amorphous In-Zn oxide (In:Zn = 1:1), In atom (bonded to 6 O; 2.88 Å from the defect) at interstitial H (charge +1; as a hydroxyl; nearest metals Zn at 2.3 Å, Zn at 2.5 Å, In at 2.6 Å, Zn at 2.9 Å and In at 2.9 Å) / LAK on r2SCAN geometries (remark: such values missed their lab check, which had only other elements; a learned potential made the glass) / ¹¹⁵In nuclear quadrupole coupling constant (C_Q) -198 MHz